First-principles data

| formula | symmetry | case | functional | ratio of the maximum p-type power factor along the best axis to the worst-axis power factor at the same carrier concentration (AMSET, 300 K) | p-type zT_max at room temperature for an assumed κ$_{lat}$ | deformation potential constant for holes [eV] | AMSET input high-frequency relative permittivity |
|---|---|---|---|---|---|---|---|
| Cd$_{3}$I$_{5}$ | C2/m | temperature: 300, carriers: holes, doping: 19 | r2SCAN | 21.3 | 0.03 | 1.8 | 4.8 |